Calculated properties

When the gas-phase ligand exchange Rh(hfac)(CO)2 + Al(CH3)3 → Rh(CH3)(CO)2 + Al(hfac)(CH3)2 (hfac: hexafluoroacetylacetonate) is calculated with r2SCAN-D4//ωB97X-D3(BJ) (remark: not checked against measurements; one step's saddle wasn't found in DFT), the ΔHTS (298 K, singlet, step 1 of 2, vs. separated reactants) is -19.1 kJ mol⁻¹.
We ran RPBE on Ag_5 cluster adsorbed on Mo(110) (lowest-energy isomer identified, without surface reaction) (remark: the same calculation in r2SCAN+rVV10 missed its lab check) and found that its binding energy per atom relative to isolated adatoms (positive = bound) is 0.05 eV, its detachment energy of one atom to an isolated adatom is 0.09 eV, its energy per atom relative to the bulk metal is -0.29 eV, its Eb/n relative to isolated gas-phase atoms (positive = bound) is 2.31 eV and its splitting energy into 3-atom + 2-atom adsorbed clusters is 0.14 eV.
When a Ga atom (bonded to 4 O; 3.80 Å from the defect) at an O vacancy holding one H (charge -1; as H on metal; the missing O was bonded to 1 Ga and 3 Zn; nearest metals Ga at 1.6 Å, Zn at 1.6 Å, Ga at 2.0 Å, Ga at 3.2 Å and Ga at 3.3 Å) in non-crystalline In–Ga–Zn oxide with [In]:[Ga]:[Zn] = 1:3:2 is calculated with HSE06 on r2SCAN geometries (remark: such values missed their lab check; a learned potential made the glass; it may ionize in a larger cell; metals trap two of the electrons, and in HSE06 such forms are almost never as stable as charge +1; the sign means little, as η is near 1), the C_Q(⁷¹Ga) is -17.5 MHz.
When the reaction Ir(Me-amd)* → Ir* + Me-amd* on Al/Ir-terminated IrAl(110) (Me-amd: N,N'-dimethylacetamidinate) is calculated with RPBE//rev-vdW-DF2, the reaction barrier measured from the adsorbed reactant is 1.04 eV.
We ran B3LYP-D4/C-PCM with no outer waters on [Fe(NO₂)(H₂O)₅]²⁺ in aqueous solution (pentagonal bipyramidal, sextet, ligand bound by 2 O; ligand, in any protonation state: nitrite) and found that its O–H bond length of the H with the most positive partial charge is 0.973 angstrom, its ZPVE is 353.6 kJ mol⁻¹ and its iron coordination number (CN) is 7.
We ran r2SCAN with semicore states on an O atom (bonded to 3 Ga at 1.86 to 1.93 Å) in Ga₂O₃ in the amorphous phase (pristine structure from quench run 1) (remark: such values missed their lab check; a learned potential made the glass) and found that its ¹⁷O quadrupole coupling constant (C_Q) is 6.14 MHz.
We ran r2SCAN+rVV10 on AlMe3 adsorbed on chlorinated α-Al2O3(0001), with 5.1 terminal Cl and 5.1 bridging OH per nm² (coverage 0.73 per nm², reacted: split into AlC2H6Cl (with Cl from the surface, on Cl) and CH3 (on Al), 1 Al-C bond opened) (remark: not checked against measurements; counts from the monomer, though the vapour can be largely dimers; other products may be lower) and found that its adsorption energy of the reacted state relative to the gas-phase molecule (negative if exothermic) is -0.91 eV.
When a surface Ru atom (bonded to H, 6 Al and 4 Ru, and to B of the adsorbate; 0.1 Å above the adsorbate-free surface's top heavy atom; one of 2 alike) beside intact adsorbed BH3 on bare, unpassivated (110) RuAl (surface coverage 1.00 nm⁻²) is calculated with r2SCAN ΔSCF on r2SCAN+rVV10 geometries (remark: its lab check passed, but had no case like this; partly dissociated, with a bond stretched by over 18%), the XPS chemical shift of Ru 3d5/2 from the substrate component is 0.39 eV, the initial-state term of ΔEB(Ru 3d5/2) relative to the substrate line is 0.38 eV and the final-state component of the Ru 3d5/2 CLS (referenced to the substrate line) is 0.01 eV.
We ran r2SCAN on a Mn_{Ti} center in anatase TiO₂ in I4₁/amd, tetragonal (lowest-energy structure taken separately for each charge) (remark: not checked against measurements) and found that its defect relaxation volume for q = 0 is -4.0 Å3.
We ran RPBE on MnP-type IrSi in Pnma (remark: not checked against measurements; the lattice has imaginary phonons at 295 K in one or more functionals) and found that its ballistic-limit conductance per cross-sectional area, current crossing the (001) plane is 0.341 ×10¹⁵ S/m², its ballistic-limit conductance per cross-sectional area, current crossing the (100) plane is 0.214 ×10¹⁵ S/m², its ballistic-limit conductance per cross-sectional area, current crossing the (010) plane is 0.701 ×10¹⁵ S/m², its ballistic-limit conductance per cross-sectional area, current crossing the (110) plane is 0.615 ×10¹⁵ S/m², its ballistic-limit conductance per cross-sectional area, current crossing the (101) plane is 0.267 ×10¹⁵ S/m² and its ballistic-limit conductance per cross-sectional area, current crossing the (011) plane is 0.652 ×10¹⁵ S/m².
We ran binary-encounter-Bethe (BEB) theory on Hartree-Fock orbitals with an ωB97M-V threshold on gaseous HfH(iPr)3 (name: hydridotriisopropylhafnium) (remark: not checked against measurements; Hartree-Fock's electronic state may differ from DFT's) and found that its maximum of the total ionization cross section σ_ion(E) for electron collisions is 30.0 Å² and its electron energy E_max at peak ionization cross section is 72 eV.
We ran ωB97M-V//ωB97X-D3(BJ) on the gas-phase reaction InH₂(OH)⁻ → InH₂⁻ + OH (remark: not checked against measurements) and found that its reaction energy for dissociation at 0 K is 3.13 eV.